DFT results

According to transition-state theory on optB88-vdW//r²SCAN+rVV10, the reaction [C5H15N2Si]* + Ru(tmm)(CO)3 → [C5H15N2Si]Ru(tmm)(CO)2* + CO (Ru(tmm)(CO)3 = tricarbonyl(trimethylenemethane)ruthenium) at a full inhibitor layer of tris(dimethylamino)(methyl)silane (bound by SiMe(NMe2)3 + H* → SiC5H15N2* + C2H7N; 0.7 per nm²) on methylated amorphous SiO2 as a model for SiOCH, with 2.8 Si–CH3 nm⁻² and 1.4 OH nm⁻² (supercell area 1.45 nm², p_gas = 10 Pa) (remark: not checked against measurements; an unconfirmed saddle; one patch of a glass that a learned potential made; the slab may have a lower form; with estimated vibrations) has a common logarithm of the net per-site reaction rate in s⁻¹ at 150 °C, competition from other reactions ignored of -16.1, a common logarithm of the net per-site reaction rate in s⁻¹ at 250 °C, competition from other reactions ignored of -13.2 and a common logarithm of the net per-site reaction rate in s⁻¹ at 350 °C, competition from other reactions ignored of -11.1.